DFT results

Co9MoTa2 in R-3m
functional: EAM (force field)
elastic stiffness constant C44: 54.23 GPa
polycrystalline Poisson's ratio ν (Hill average): 0.362
longitudinal sound velocity vl (polycrystalline): 4.998 km/s
polycrystalline transverse sound velocity: 2.326 km/s
Debye temperature from elastic constants: 338.6 K

ordered CdSe0.75S0.25 in P-43m, under biaxial strain of -0.5% in the (001) plane
functional: HSE06@PBE
calculated band gap Eg: 1.4 eV

BeSe4Zn3 in R3m
functional: r2SCAN meta-GGA
hole effective mass mh* harmonically averaged over directions: 0.331 m0

B2Ir3Mn2Pt3 in P4mm
functional: MACE-MPA-0 (machine-learned potential)
enthalpy of formation: -0.1 eV per atom

Cu3Ag3Sn2 in P4mm, -4.5% biaxial strain in the (001) plane
functional: r2SCAN meta-GGA
cell volume per atom: 17 Å^3/atom

ordered MoS0.5Se1.5, 2D sheet
functional: DFT (PBEsol)
remark: doubtful
E_vac − E_VBM: 5.3 eV

CoAl2O4 in Fd-3m
functional: DFT (PBEsol)
cell volume per atom: 9 Å^3/atom

BGaNP in P-6m2
functional: PBE+D3
calculated direct gap Eg,dir: 0.586 eV

FePd (iron palladium) in P6_3/mmc
functional: MACE-MPA-0 (machine-learned potential)
enthalpy of formation: 0.0 eV per atom

rutile-type zinc(II) fluoride, shear strain of +1.5% between the [001] and [100] directions
functional: DFT (PBE)
calculated band gap Eg: 3.5 eV
expt.: unstrained ZnF2 (P42/mnm): band gap 7.0 eV

AgCl4Li3 in R-3m
functional: SevenNet-l3i5+D3(BJ) (machine-learned potential)
lowest optical-branch frequency at the BZ center (negative for an imaginary mode): 50.64 cm-1

2H-niobium(IV) sulfide in P6_3/mmc, at p = 6 GPa
functional: GFN1-xTB (tight binding)
calculated band gap Eg: 0.0 eV
expt.: NbS2 (2H, P63/mmc) at ambient pressure: band gap 0 eV (a metal, no gap)